We ran DD-r2SCAN on Cl on O's site next to a vacancy of Al in α-Al2O3 (R-3c) (in its lowest form at each charge) (remark: the spin is unsure; not checked against measurements) and found that its (0/-) thermodynamic transition level above the valence band edge is 2.47 eV, its pressure dependence of the (0/-1) level above E$_V$, d(E$_T$ − E$_V$)/dP is 8 meV/GPa and its pressure derivative of the (0/-1) level depth below the conduction-band minimum is 42 meV/GPa.

When Re$_\text{Ga}$ in GaAl$_7$N$_8$ (Cm, #8) (alloy with ordered site occupancies) is calculated with HSE (remark: spin-orbit coupling matters here, and is left out; less sure for a partly filled d or f shell; a charge may not be stable; the host's gap may be too narrow), the (4+/3+) thermodynamic transition level above the valence band edge is 0.04 eV, the (4+/3+) thermodynamic transition level below the conduction band edge is 5.19 eV, the (-/2-) thermodynamic transition level above the valence band edge is 4.93 eV and the (-/2-) thermodynamic transition level below the conduction band edge is 0.30 eV.

When W$_\text{i}$ in GaAl$_3$P$_4$ (P-43m, #215) (alloy with ordered site occupancies) is calculated with G0W0@r2SCAN + r2SCAN relaxation energies (remark: a lower state may be missing; spin-orbit coupling matters here, and is left out; less sure for a partly filled d or f shell; not converged with the cell's size; not checked against measurements), the (+/0) thermodynamic transition level above the valence band edge is 1.39 eV.

When Ge on Mg's site in MgO (Fm-3m) (net spin 1 μB at charge +1 and 0 μB at charge 0) is calculated with r²SCAN (remark: one charge is never the lowest (negative U); this method missed its lab check), the (+/0) thermodynamic transition level above the valence band edge is 2.92 eV and the (+/0) thermodynamic transition level below the conduction band edge is 2.77 eV.

We ran r2SCAN+rVV10 on an adatom of Cl on free-standing monolayer BiOCl (remark: the carrier is lower when delocalised; such values missed their lab check) and found that its (-/2-) thermodynamic transition level above the valence band edge is 3.91 eV, its (-/2-) thermodynamic transition level below the conduction band edge is -0.71 eV and its charge-state transition energy E(-1/-2) on the absolute vacuum scale is -3.80 eV.

When Cl substituting for an inner S atom in freestanding single-layer TiS$_3$ is calculated with HSE (remark: depends on the cell's size; such values missed their lab check), the (+/0) thermodynamic transition level above the valence band edge is 0.72 eV, the (+/0) thermodynamic transition level below the conduction band edge is 0.38 eV and the charge-state transition energy E(+1/0) on the absolute vacuum scale is -5.05 eV.

When Ti$_\text{Al}$–Ge$_\text{Al}$ in wurtzite AlN (P6$_3$mc, #186) (lowest formation energy configuration for each q) is calculated with DD-r2SCAN (remark: its two charges lie on unlike sites or axes; not checked against measurements), the (+/-) thermodynamic transition level above the valence band edge is 5.00 eV, the pressure dependence of the (+1/-1) level above E$_V$, d(E$_T$ − E$_V$)/dP is 19 meV/GPa and the pressure derivative of the (+1/-1) level depth below the conduction-band minimum is 24 meV/GPa.

We ran HISS on F$_\text{O}$ in wurtzite BeO (P6$_3$mc, #186) (net magnetization 1 μB (q = -2), 0 μB (q = -3), metastable geometry for q = -3) (remark: one charge is never the lowest (negative U); this method missed its lab check) and found that its (2-/3-) thermodynamic transition level above the valence band edge is 9.63 eV and its (2-/3-) thermodynamic transition level below the conduction band edge is 1.21 eV.

When Pd on Sb's site in BiSbTe3 (P2/m) (an ordered alloy) is calculated with r2SCAN+rVV10 with HSE06 band edges (remark: an unsure finite-size correction; spin-orbit coupling matters here, and is left out; less sure for a partly filled d or f shell; a charge may not be stable; this method missed its lab check), the (-/3-) thermodynamic transition level above the valence band edge is 0.47 eV and the (-/3-) thermodynamic transition level below the conduction band edge is 0.14 eV.

We ran HSE on La on Hf's site next to interstitial Cu in monoclinic HfO2 (P21/c) (net spin 0 μB at charge +2 and 1 μB at charge +1, in a metastable form at charge +1) and found that its (2+/+) thermodynamic transition level above the valence band edge is 0.97 eV and its (2+/+) thermodynamic transition level below the conduction band edge is 4.75 eV.

When P on Si's site next to a vacancy of Si in 4H-SiC (P63mc) (in its lowest form at each charge) is calculated with DD-r2SCAN (remark: not checked against measurements), the (-/2-) thermodynamic transition level above the valence band edge is 2.54 eV, the pressure dependence of the (-1/-2) level above E$_V$, d(E$_T$ − E$_V$)/dP is 7 meV/GPa and the pressure derivative of the (-1/-2) level depth below the conduction-band minimum is -4 meV/GPa.

When Sn$_\text{Si}$–Au$_\text{Si}$ in c-Si (lowest formation energy configuration for each q) is calculated with r²SCAN (remark: the spin is unsure), the (0/-) thermodynamic transition level above the valence band edge is 0.60 eV, the pressure dependence of the (0/-1) level above E$_V$, d(E$_T$ − E$_V$)/dP is -2 meV/GPa and the pressure derivative of the (0/-1) level depth below the conduction-band minimum is -16 meV/GPa.